Computed values

[DD-PBE0 on HSE06 geometries] quartz (SiO2) [P3221, no. 154], potassium–magnesium defect pair (K(i)–Mg(Si)), charge 0, spin 1/2, about C1 symmetry, nucleus: K with 9 O at 2.43 to 3.07 Å and 1 Mg at 2.78 Å, part of the defect, 4.28 Å from the atom with the most spin (remark: HSE06, which gave the structure, may spread the hole too far): ³⁹K quadrupole coupling χ = eQV_zz/h = -3.32 MHz, net unpaired spin inside the atomic Voronoi polyhedron = 0.003 electrons